According to LAK on r2SCAN geometries, an O atom (bonded to 3 Ga; 2.63 Å from the defect) at an O vacancy (charge +2; the missing O was bonded to 3 Ga; nearest metals Ga at 2.3 Å, Ga at 2.3 Å, Ga at 2.5 Å, Ga at 3.1 Å and Ga at 3.1 Å) in amorphous Ga2O3 (remark: such values missed their lab check; a learned potential made the glass) has a C_Q (e²qQ/h) of ¹⁷O of 5.21 MHz.
According to LAK on r2SCAN geometries, an O atom (bonded to 3 In and 1 Zn; 2.82 Å from the defect) at an O vacancy (charge 0; the missing O was bonded to 3 In and 1 Ga; nearest metals Ga at 1.5 Å, In at 2.2 Å, In at 2.2 Å, In at 2.8 Å and In at 3.6 Å) in amorphous InGaZnO_x (In/Ga/Zn molar ratio 10/1/1) (remark: such values missed their lab check; a learned potential made the glass; the structure isn't a minimum in HSE06; includes a lasting rearrangement of the glass) has a C_Q (e²qQ/h) of ¹⁷O of -1.07 MHz.
At the HSE06 on r2SCAN geometries level, an O atom (bonded to 2 In and 1 Ga; 2.74 Å from the defect) at an O vacancy holding two H (charge 0; as two H on metals; the missing O was bonded to 2 Ga and 1 Zn; nearest metals Ga at 1.8 Å, Ga at 1.9 Å, Zn at 2.5 Å, Ga at 2.6 Å and Zn at 3.2 Å) in amorphous InGaZnO_x (In/Ga/Zn molar ratio 1/3/6) (remark: such values missed their lab check; a learned potential made the glass) shows a C_Q (e²qQ/h) of ¹⁷O of 4.10 MHz.
At the HSE06 on r2SCAN geometries level, an O atom (bonded to 1 In, 1 Ga and 1 Zn; 3.36 Å from the defect) at interstitial H (charge +1; as a hydroxyl; nearest metals Ga at 2.3 Å, In at 2.8 Å, Ga at 3.0 Å, Zn at 3.1 Å and Ga at 3.2 Å) in amorphous InGaZnO_x (In/Ga/Zn molar ratio 1/4/1) (remark: such values missed their lab check; a learned potential made the glass; includes a lasting rearrangement of the glass) shows a C_Q (e²qQ/h) of ¹⁷O of 4.51 MHz.
At the LAK on r2SCAN geometries level, an O atom (bonded to 1 Ga and 2 Zn; 2.60 Å from the defect) at interstitial H (charge -1; as a hydroxyl; nearest metals Zn at 2.2 Å, Zn at 2.5 Å, Ga at 2.7 Å, Ga at 2.8 Å and Ga at 3.0 Å) in amorphous Ga-Zn oxide (Ga:Zn = 1:1) (remark: such values missed their lab check; a learned potential made the glass; metals trap two of the electrons) shows a C_Q (e²qQ/h) of ¹⁷O of 3.89 MHz.
According to r2SCAN meta-GGA, an O atom (bonded to 2 Ga and 1 Zn; 3.95 Å from the defect) at interstitial H (charge +1; as a hydroxyl; nearest metals Zn at 2.3 Å, In at 2.6 Å, Ga at 2.8 Å, Zn at 2.9 Å and Ga at 2.9 Å) in amorphous InGaZnO_x (In/Ga/Zn molar ratio 1/3/2) (remark: such values missed their lab check; a learned potential made the glass; includes a lasting rearrangement of the glass) has a C_Q (e²qQ/h) of ¹⁷O of -2.96 MHz and an EFG tensor asymmetry of 0.55.
According to HSE06 on r2SCAN geometries, an O atom (bonded to 1 In and 2 Ga at 1.82 to 2.08 Å) in amorphous InGaZnO_x (In/Ga/Zn molar ratio 3/1/1) (pristine structure from quench run 8) (remark: such values missed their lab check; a learned potential made the glass) has a C_Q (e²qQ/h) of ¹⁷O of 6.02 MHz.
At the r2SCAN meta-GGA level, an O atom (neighbours Ga at 1.94 Å (which has 4 O), Zn at 2.05 Å (4 O), In at 2.20 Å (6 O), In at 2.22 Å (5 O); 2.48 Å from the defect) at an O vacancy holding one H (charge -1; as H on metal; the missing O was bonded to 1 In and 2 Ga; nearest metals In at 1.8 Å, Ga at 1.8 Å, Ga at 2.4 Å, Zn at 2.8 Å and In at 2.9 Å) in amorphous In-Ga-Zn oxide (In:Ga:Zn = 2:3:1) (remark: such values missed their lab check; a learned potential made the glass; metals trap two of the electrons, and in HSE06 such forms are almost never as stable as charge +1) shows a C_Q (e²qQ/h) of ¹⁷O of 2.52 MHz and an EFG tensor asymmetry of 0.27.
At the r2SCAN meta-GGA level, an O atom (bonded to 2 Ga and 1 Zn; 3.45 Å from the defect) at an O vacancy (charge +2; the missing O was bonded to 1 In, 1 Ga and 2 Zn; nearest metals Ga at 2.5 Å, In at 2.6 Å, Zn at 2.6 Å, Zn at 3.4 Å and Ga at 3.5 Å) in amorphous InGaZnO_x (In/Ga/Zn molar ratio 1/2/1) (remark: such values missed their lab check; a learned potential made the glass) shows a C_Q (e²qQ/h) of ¹⁷O of 5.12 MHz and an EFG tensor asymmetry of 0.41.
According to LAK on r2SCAN geometries, an O atom (bonded to 4 Zn; 3.61 Å from the defect) at interstitial H (charge -1; as H on metal; nearest metals Zn at 1.7 Å, Zn at 2.0 Å, In at 2.0 Å, In at 2.8 Å and Zn at 3.3 Å) in amorphous ternary oxide containing indium and zinc in a mole ratio of 1 to 2 (remark: such values missed their lab check; a learned potential made the glass; it may ionize in a larger cell; usually not the lowest form at this charge) has a C_Q (e²qQ/h) of ¹⁷O of 2.74 MHz.
According to r2SCAN meta-GGA, an O atom (bonded to 1 In, 1 Ga and 1 Zn; 3.69 Å from the defect) at an O vacancy holding two H (charge 0; as two H on metals; the missing O was bonded to 1 In, 1 Ga and 1 Zn; nearest metals Ga at 1.8 Å, Zn at 1.9 Å, In at 2.2 Å, Ga at 3.2 Å and Ga at 3.5 Å) in amorphous InGaZnO_x (In/Ga/Zn molar ratio 3/2/1) (remark: such values missed their lab check; a learned potential made the glass) has a C_Q (e²qQ/h) of ¹⁷O of 4.87 MHz and an EFG tensor asymmetry of 0.67.
At the LAK on r2SCAN geometries level, an O atom (bonded to 2 In and 1 Zn; to 3 In and 1 Zn without the defect; 3.67 Å from the defect) at interstitial H (charge +1; as a hydroxyl; nearest metals In at 2.6 Å, In at 2.6 Å, In at 2.6 Å, In at 2.8 Å and Zn at 2.8 Å) in amorphous ternary oxide containing indium and zinc in a mole ratio of 5 to 1 (remark: such values missed their lab check; a learned potential made the glass; includes a lasting rearrangement of the glass) shows a C_Q (e²qQ/h) of ¹⁷O of 5.08 MHz.
According to r2SCAN meta-GGA, an O atom (neighbours In at 2.15 Å (which has 5 O), In at 2.16 Å (6 O), In at 2.18 Å (6 O), In at 2.42 Å (5 O); 2.75 Å from the defect) at an O vacancy (charge 0; the missing O was bonded to 4 In; nearest metals In at 1.8 Å, In at 1.9 Å, In at 2.2 Å, In at 2.9 Å and In at 3.5 Å) in In$_{2}$O$_{3}$ in the amorphous phase (remark: such values missed their lab check; a learned potential made the glass; it may ionize in a larger cell) has a C_Q (e²qQ/h) of ¹⁷O of -2.51 MHz and an EFG tensor asymmetry of 0.57.
At the HSE06 on r2SCAN geometries level, an O atom (bonded to 1 In, 1 Ga and 2 Zn at 1.89 to 2.46 Å) in amorphous InGaZnO_x (In/Ga/Zn molar ratio 2/1/2) (pristine structure from quench run 6) (remark: such values missed their lab check; a learned potential made the glass) shows a C_Q (e²qQ/h) of ¹⁷O of -2.33 MHz.
According to HSE06 on r2SCAN geometries, an O atom (bonded to 2 In and 2 Ga; 2.36 Å from the defect) at interstitial H (charge -1; as a hydroxyl; nearest metals Zn at 2.3 Å, Zn at 2.4 Å, Ga at 2.7 Å, Zn at 2.9 Å and Ga at 3.0 Å) in amorphous InGaZnO_x (In/Ga/Zn molar ratio 2/1/3) (remark: such values missed their lab check; a learned potential made the glass; it may ionize in a larger cell; metals trap two of the electrons, and in HSE06 such forms are almost never as stable as charge +1) has a C_Q (e²qQ/h) of ¹⁷O of -3.79 MHz.
According to LAK on r2SCAN geometries, an O atom (bonded to 2 Ga and 2 Zn; 2.20 Å from the defect) at an O vacancy with one H 3.4 Å away (charge +1; as H on metal; the missing O was bonded to 2 Ga and 1 Zn; the metals nearest to the vacant site are Ga at 1.7 Å, Ga at 2.0 Å, Zn at 2.1 Å, Ga at 3.3 Å and Zn at 3.4 Å) in amorphous Ga-Zn oxide (Ga:Zn = 2:1) (remark: such values missed their lab check; a learned potential made the glass) has a C_Q (e²qQ/h) of ¹⁷O of 2.50 MHz.
According to HSE06 on r2SCAN geometries, an O atom (bonded to 1 In and 3 Zn; 2.93 Å from the defect) at an O vacancy with one H 2.7 Å away (charge -1; as H on metal; the missing O was bonded to 1 In, 1 Ga and 1 Zn; the metals nearest to the vacant site are Ga at 1.6 Å, Zn at 1.7 Å, In at 2.3 Å, Zn at 3.2 Å and Zn at 3.7 Å) in amorphous InGaZnO_x (In/Ga/Zn molar ratio 5/1/6) (remark: such values missed their lab check; a learned potential made the glass; it may ionize in a larger cell; metals trap two of the electrons, and in HSE06 such forms are almost never as stable as charge +1) has a C_Q (e²qQ/h) of ¹⁷O of 1.37 MHz.
According to HSE06 on r2SCAN geometries, an O atom (bonded to 2 In and 1 Ga; 3.72 Å from the defect) at an O vacancy (charge 0; the missing O was bonded to 4 In; nearest metals In at 1.8 Å, In at 2.0 Å, In at 2.4 Å, In at 2.7 Å and In at 3.6 Å) in amorphous InGaZnO_x (In/Ga/Zn molar ratio 4/1/1) (remark: such values missed their lab check; a learned potential made the glass; it may ionize in a larger cell) has a C_Q (e²qQ/h) of ¹⁷O of 5.75 MHz.
At the HSE06 on r2SCAN geometries level, an O atom (bonded to 2 Ga and 1 Zn at 1.80 to 1.96 Å) in amorphous ternary oxide containing gallium and zinc in a mole ratio of 1 to 2 (pristine structure from quench run 7) (remark: such values missed their lab check; a learned potential made the glass) shows a C_Q (e²qQ/h) of ¹⁷O of 5.59 MHz.
At the LAK on r2SCAN geometries level, an O atom (bonded to 2 Ga and 1 Zn; 3.02 Å from the defect) at an O vacancy (charge 0; the missing O was bonded to 3 Ga; nearest metals Ga at 1.5 Å, Ga at 1.5 Å, Ga at 2.4 Å, Ga at 2.9 Å and Ga at 3.3 Å) in amorphous ternary oxide containing gallium and zinc in a mole ratio of 5 to 1 (remark: such values missed their lab check; a learned potential made the glass) shows a C_Q (e²qQ/h) of ¹⁷O of 6.01 MHz.
According to HSE06 on r2SCAN geometries, an O atom (bonded to 1 In and 2 Ga at 1.84 to 2.07 Å) in amorphous ternary oxide containing indium and gallium in a mole ratio of 1 to 5 (pristine structure from quench run 7) (remark: such values missed their lab check; a learned potential made the glass) has a C_Q (e²qQ/h) of ¹⁷O of 4.93 MHz.
At the r2SCAN meta-GGA level, an O atom (bonded to 2 In and 1 Ga; 3.95 Å from the defect) at interstitial H (charge -1; as a hydroxyl; nearest metals In at 2.5 Å, In at 2.5 Å, In at 2.5 Å, Ga at 2.9 Å and Ga at 3.1 Å) in amorphous ternary oxide containing indium and gallium in a mole ratio of 1 to 2 (remark: such values missed their lab check; a learned potential made the glass; metals trap two of the electrons, and in HSE06 such forms are almost never as stable as charge +1; includes a lasting rearrangement of the glass) shows a C_Q (e²qQ/h) of ¹⁷O of 5.71 MHz and an EFG tensor asymmetry of 0.47.
According to LAK on r2SCAN geometries, an O atom (bonded to 1 In and 3 Zn; 2.70 Å from the defect) at interstitial H (charge +1; as a hydroxyl; nearest metals Zn at 2.2 Å, Zn at 2.4 Å, Zn at 2.4 Å, Zn at 2.7 Å and In at 2.7 Å) in amorphous ternary oxide containing indium and zinc in a mole ratio of 1 to 5 (remark: such values missed their lab check; a learned potential made the glass; includes a lasting rearrangement of the glass) has a C_Q (e²qQ/h) of ¹⁷O of -2.92 MHz.
According to LAK on r2SCAN geometries, an O atom (bonded to 3 Ga; 3.00 Å from the defect) at an O vacancy (charge +2; the missing O was bonded to 3 In and 1 Ga; nearest metals Ga at 1.8 Å, In at 2.1 Å, In at 2.1 Å, In at 2.6 Å and Ga at 3.8 Å) in amorphous ternary oxide containing indium and gallium in a mole ratio of 2 to 1 (remark: such values missed their lab check; a learned potential made the glass; includes a lasting rearrangement of the glass) has a C_Q (e²qQ/h) of ¹⁷O of 5.56 MHz.